{"compound": "TaWCSi", "space_group": "No. 160", "system": "under biaxial strain of +2% in the (0001) plane, other dimensions fixed", "method": "PBE", "avg. NN distance r_NN [Å]": 2.303, "shortest bond length from C to its first coordination sphere [Å]": 2.134, "longest center-to-vertex distance in the C coordination polyhedron [Å]": 2.198}
{"compound": "CdMn2ZnSe4", "space_group": "Pm", "method": "PBE", "unit-cell parameter a [Å]": 7.178, "lattice constant b [Å]": 4.178, "lattice parameter c [Å]": 7.243, "density [g cm⁻³]": 4.891, "avg. NN distance r_NN [Å]": 2.517, "interaxial angle β in the conventional cell [degrees]": 109.4}